First-principles data

the gas-phase reaction RuCl3 → RuCl2 + Cl by a collision-limit estimate on ωB97M(2)//PBE0-D3(BJ) with Lindemann falloff (remark: not checked against measurements; spin-orbit coupling is treated only roughly) => log k upper limit (base 10, k in s⁻¹) at 300 °C and 100 Pa N$_{2}$ -9.0
dissociation of gaseous Co(CO)(NO)⁻ into Co(CO) and NO⁻ by ωB97M-V//ωB97X-D3(BJ) (remark: not checked against measurements; spin-contaminated) => D(0 K) 3.29 eV
In-Ga-Zn oxide (amorphous, 1:3:2 metal atomic ratio), O atom (bonded to 1 Ga and 2 Zn at 1.87 to 1.91 Å), pristine, quenched model 5 by r2SCAN with semicore states (remark: such values missed their lab check; a learned potential made the glass) => ¹⁷O C_Q 4.85 MHz
an isolated pair of neutral Al and Tl atoms, lowest electronic state found, spin-unrestricted by scalar-relativistic r2SCAN => total spin squared ⟨S²⟩ at an interatomic distance of 2 Å 2.04, total spin squared ⟨S²⟩ at an interatomic distance of 2.2 Å 2.03, total spin squared ⟨S²⟩ at an interatomic distance of 2.4 Å 2.02
zinc-blende AlP, C$_{Al}$ by DD-RSH-CAM (remark: a lower state may be missing; this method missed its lab check) => E(1+/0) - E$_{VBM}$ 1.83 eV, E$_{CBM}$ - E(1+/0) 0.66 eV, E(0/1-) - E$_{VBM}$ 2.28 eV, E$_{CBM}$ - E(0/1-) 0.21 eV
OSG (SiCOH) with two methyl groups per three Si atoms (modeled as Si$_{27}$C$_{18}$O$_{45}$H$_{54}$), one H2O molecule, single-cell bottleneck, center-to-nearest-atom distance 2.37 Å in the pristine glass, closest gas–glass approach 2.08 Å between H and H by transition-state theory on r2SCAN+rVV10 (remark: not checked against measurements; the glass is a bond-switching model; a lower path may be missing; uncertain by an order of magnitude or more; a real film may be far more permeable) => base-10 logarithm of the gas permeability of that cell in mol/(m·s·Pa) at 200 °C in the dilute limit -11.9, base-10 logarithm of the gas permeability of that cell in mol/(m·s·Pa) at 400 °C in the dilute limit -12.3
GaAs(110), with one OH on each top Ga and one H on each top As, etch step *Ga + *OH + HI(g) → *Ga-I + H2O(g) (HI turning OH into H2O), 1.35 nm² supercell by r2SCAN+rVV10 (remark: the surface is metastable, as it has a lower form) => length of the newly formed Ga-I bond in the product 2.56 angstrom
*NHNH → *NHN + *H over Rh(111) by r2SCAN+rVV10//rev-vdW-DF2 (remark: the same calculation in rev-vdW-DF2 missed its lab check; the slab's lower magnetic state isn't used) => forward activation barrier from the adsorbed reactant 0.88 eV, apparent activation energy relative to the gas-phase reactant -1.38 eV
single Ca atom on free-standing monolayer 1H-TaS$_{2}$ with a single Ta vacancy by rev-vdW-DF2 (remark: not checked against measurements; a trap on the path costs more to leave; leaving the opening costs more) => cross-layer diffusion barrier starting at the landing site 0.45 eV
isolated neutral Ar–Lu atom pair, lowest-energy state found, with respect to the isolated atoms by scalar-relativistic r2SCAN (remark: not checked against measurements) => interatomic potential at 1.3 Å 42.58 eV, interatomic potential at 1.4 Å 29.53 eV, interatomic potential at 1.5 Å 20.57 eV, interatomic potential at 1.6 Å 14.34 eV, interatomic potential at 1.8 Å 6.941 eV, interatomic potential at 2 Å 3.386 eV
C$_{2}$H$_{4}$ on β-Si$_{3}$N$_{4}$(0001) with 6.0 F and 6.0 NH per nm², undissociated, 0.67 molecules/nm² by r2SCAN+rVV10 => surface preparation energy (distortion to the adsorption geometry) 0.01 eV, adsorbate strain energy (distortion/interaction analysis) 0.00 eV, interaction energy of adsorbate and substrate frozen in their adsorbed geometries -0.29 eV, dispersion component of the adsorption energy from the nonlocal correlation functional -0.15 eV, change in vibrational zero-point energy (ZPE) due to adsorption 0.03 eV, maximum harmonic frequency of the adsorbate 3224 1/cm
gas-phase dissociative ionization e⁻ + ZrCp(OH)2 → ZrCp(OH) + OH⁺ + 2 e⁻ by ωB97M-V//ωB97X-D3(BJ) (remark: not checked against measurements) => thermodynamic energy threshold E$_{thr}$ at 0 K 18.48 eV
substitutional Cl on Mo sites at the MoSi$_{2}$(110)/TiN(111) interface (tetragonal MoSi$_{2}$, N-terminated TiN), A = 0.71 nm² per solute, coincidence lattice of 4:9 surface meshes, azimuthal rotation 0.1°, TiN strained by 0.9% and 0.6% by r2SCAN (remark: not checked against measurements; an idealized interface, with no sites tried inside the TiN; the fracture surfaces are metastable) => free-surface segregation energy from a substitutional site in bulk MoSi$_{2}$ (negative if bound), solute on the MoSi$_{2}$ fracture surface -10.70 eV
dried non-crystalline SiO$_{2}$ with strained, surface-exposed Si and free OH at an areal density of 1.4 nm⁻², C atom (bonded to 2 H and 2 C; C-C 1.52 Å) of intact adsorbed BuPO3H2, adsorption density 0.69 nm⁻² by HSE06 ΔSCF on r2SCAN+rVV10 geometries (remark: its lab check passed, but had no case like this; one small patch, and a learned potential made the glass; the surface is metastable, as it has a lower form; at best metastable, as a reacted form is lower) => binding energy E$_{b}$ of the carbon 1s level with respect to the vacuum level of the surface without adsorbates (calibrated to one measured line) 291.21 eV
isolated neutral Sr–Sb atom pair, lowest-energy state found, with respect to the isolated atoms by scalar-relativistic PBE0 (remark: not checked against measurements) => interatomic potential at 1.3 Å 77.69 eV, interatomic potential at 1.4 Å 53.73 eV, interatomic potential at 1.5 Å 37.18 eV, interatomic potential at 1.6 Å 25.76 eV, interatomic potential at 1.8 Å 12.38 eV, interatomic potential at 2 Å 5.648 eV
amorphous-phase InGaZnO$_{4}$, Ga atom (bonded to 5 O; 3.56 Å from the defect) at an O vacancy holding two H (charge 0; as two H on metals; the missing O was bonded to 2 In and 1 Ga; nearest metals In at 2.0 Å, Ga at 2.0 Å, In at 2.9 Å, Ga at 3.6 Å and Ga at 3.9 Å) by r2SCAN (remark: not checked against measurements; a learned potential made the glass; includes a lasting rearrangement of the glass; with the core hole its sign may differ) => initial-state contribution to the Ga 1s binding energy shift from the average over Ga atoms in the defect-free film 0.06 eV, initial-state Ga 1s core-level binding energy shift relative to the same atom in the defect-free structure 0.24 eV
monoclinic ZrO2 (space group P21/c), Os on Zr's site, net spin 0 μB at charge -2 and 1 μB at charge -3, in a metastable form at charge -2 by HISS (remark: a lower electronic state was found; one charge is never the lowest (negative U); one vibration describes it poorly; from an extrapolated curve; such barriers missed their lab check, and real ones can be far lower) => Marcus barrier for electron capture in charge state -2 0.44 eV
O vacancy–S complex near the amorphous Al$_{2}$O$_{3}$/bixbyite In$_{2}$O$_{3}$(001) interface, 0.1 Å from interface 1 on the amorphous Al$_{2}$O$_{3}$ side by HSE06 (remark: one site in one model; shallow levels aren't counted) => q$_{stable}$ (E$_{F}$ = E$_{VBM}$ of bixbyite In$_{2}$O$_{3}$) 2 e, energetically favored defect charge for a Fermi energy at the bottom of the bixbyite In$_{2}$O$_{3}$ conduction band 0.00 e
boron-doped wurtzite AlN (8.33% of cation sites), (0001) film, in-plane biaxial strain +2%, a single quasi-random Al$_{44}$B$_{4}$N$_{48}$ configuration by PBEsol (remark: not checked against measurements) => a-axis length 3.131 angstrom, unit-cell edge c 4.851 angstrom
amorphous In-Ga-Zn oxide (In:Ga:Zn = 4:2:3), In atom (neighbours O at 2.04, 2.07, 2.11, 2.19 and 2.34 Å; nearest metal Ga at 3.31 Å; 2.31 Å from the defect) at an O vacancy (charge +2; the missing O was bonded to 3 In; nearest metals In at 2.3 Å, In at 2.4 Å, In at 2.7 Å, Ga at 3.0 Å and Zn at 3.1 Å) by r2SCAN (remark: not checked against measurements; a learned potential made the glass; includes a lasting rearrangement of the glass; without the cell's charged background, about 0.2 eV higher per unit of positive charge; with the core hole its sign may differ) => initial-state contribution to the In 1s binding energy shift from the average over In atoms in the defect-free film 0.62 eV, initial-state In 1s core-level binding energy shift relative to the same atom in the defect-free structure 0.71 eV
reaction HCOCl(g) + e⁻ → HCO(g) + Cl⁻(g) by CCSD(T)//ωB97X-D3(BJ) (remark: not checked against measurements) => thermodynamic energy threshold E$_{thr}$ at 0 K -0.04 eV
clean Mo(110) surface, reaction C4H9S* → C4H9* + S* at a full inhibitor layer of butanethiol (bound by BuSH → C4H9S* + ½ H2; 5.9 per nm²), surface cell area 1.54 nm² by optB88-vdW//r2SCAN+rVV10 (remark: r2SCAN+rVV10 missed its lab check on layers' densities and losses; the products may lie far above their lowest places) => ΔE$_{rxn}$ (adsorbed products) 0.06 eV
a-SiCN:H with 39 at.% H (modeled as Si$_{36}$N$_{22}$C$_{28}$H$_{54}$), one Kr atom, deepest energy well in a single cell, centered 2.17 Å from the closest atom of the undisturbed matrix, with a closest contact of 2.80 Å between Kr and H by r2SCAN on r2SCAN+rVV10 geometries (remark: not checked against measurements; the glass is a bond-switching model) => insertion energy (from the gas phase, negative when bound) 0.12 eV
Hf$_{0.25}$Zr$_{0.75}$O$_{2}$:Ce (Pca2₁, Ce on 3.12% of cation sites), fully relaxed, one Zr$_{24}$Hf$_{7}$CeO$_{64}$ SQS, uniform shift-across (SA) switching path through Pbcm, O passing through the cation planes by r2SCAN+rVV10 (remark: not checked against measurements) => polarization switching barrier 136.1 meV per formula unit, energy of the switched state relative to the initial state, with the dopant sites unchanged -0.2 meV per formula unit, half the switched polarization along c 67.3 μC cm⁻²
otherwise bare Si$_{0.75}$Ge$_{0.25}$(001)-2×1 surface, biaxially strained by −1.0% to match the in-plane lattice of Si, reaction H* + H* → H2(g) (recombinative desorption) at the two atoms of one dimer (Ge-H and Ge-H), 2.36 nm² supercell by transition-state theory on HSE06-D3(BJ)//r2SCAN+rVV10 (remark: r2SCAN+rVV10 missed its lab check on barriers; a higher saddle may lie on the way; one random arrangement of the alloy; other bonds change too; the surface rearranged as it relaxed) => lg(k/s⁻¹) at 400 °C -0.8, lg(k/s⁻¹) at 600 °C 2.5, lg(k/s⁻¹) at 800 °C 4.6, lg(k/s⁻¹) at 1000 °C 6.1
aqueous-phase deprotonation step [MoO$_{2}$(H$_{2}$PO$_{4}$)(OH)(H$_{2}$O)$_{2}$] → [MoO$_{2}$(HPO$_{4}$)(OH)(H$_{2}$O)$_{2}$]⁻ + H⁺, ligand, in any protonation state: phosphate by ωB97M-V/SMD//B3LYP-D4 with 12 explicit outer waters plus a DLPNO-CCSD(T) correction found without them (remark: the same calculation in ωB97M-V/SMD missed its lab check; the method's mean absolute error on like measurements is 1.9 log units) => pKa (25 °C) 2.1
Heusler Pd$_{2}$ScAl, cell and coordinates from the r²SCAN meta-GGA by HSE06 + Boltzmann transport with a constant relaxation time (remark: the same calculation in r2SCAN missed its lab check on Hall coefficients for a constant mean free path; the lattice has imaginary phonons at 295 K in one or more functionals) => low-field Hall coefficient R$_{0}$ at T = 295 K 0.533 ×10⁻¹⁰ m³/C
gaseous GaCl2(NH2), name: amidodichlorogallium by ωB97M-V//ωB97X-D3(BJ) => vertical ionization potential 10.42 eV
Al(N(CH$_{3}$)$_{2}$)Br$_{2}$* → AlBr$_{2}$* + N(CH$_{3}$)$_{2}$* on the Al-terminated γ-TiAl(110) surface by RPBE//rev-vdW-DF2 (remark: this method puts whole depositions too far uphill) => ΔE of reaction with adsorbates at infinite separation 0.24 eV
Nb4CoSi (space group P4/mcc), r2SCAN structure by r2SCAN + Boltzmann transport with a constant mean free path (remark: not checked against measurements) => orbital contribution to the transverse MR ratio (3-axis avg., B·λ = 100 T·nm) 3.0 %, orbital contribution to the transverse MR ratio (3-axis avg., B·λ = 1000 T·nm) 72 %, longitudinal orbital MR (three-axis average, field × mean free path = 100 T nm) 1.4 %, longitudinal orbital MR (three-axis average, field × mean free path = 1000 T nm) 25 %
bare (010) face of beta-phase Ga$_{2}$O$_{3}$, ligand transfer O* + SO2Cl2 → O-SO2Cl* + Cl*, which hands Cl to a top Ga atom (originally bonded to 3 O), 1.37 nm² supercell by r2SCAN+rVV10 (remark: the surface is metastable, as it has a lower form) => length of the newly formed Cl-Ga bond in the product 2.25 angstrom, length of the newly formed S-O bond in the product 1.50 angstrom
cubic diamond (C), Ni$_{C}$, defect density 1e20 cm-3, -1 charge state, 3 unpaired spins, electron-phonon scattering not included by HSE06 (partly with r2SCAN force constants) + T-matrix and Boltzmann transport (remark: the same calculation in r2SCAN missed its lab check on dopants that give free carriers; leaves out scattering by the defect's spin or reorientation; from a small supercell, whose images affect the defect strongly) => mean phonon-defect scattering rate at 4 THz (force-constant perturbation only) 0.15 ns⁻¹, mean phonon-defect scattering rate at 6 THz (force-constant perturbation only) 0.80 ns⁻¹, mean phonon-defect scattering rate at 8 THz (force-constant perturbation only) 2.9 ns⁻¹, mean phonon-defect scattering rate at 12 THz (force-constant perturbation only) 33 ns⁻¹, mean phonon-defect scattering rate at 16 THz (force-constant perturbation only) 180 ns⁻¹, mean phonon-defect scattering rate at 24 THz (force-constant perturbation only) 95 ns⁻¹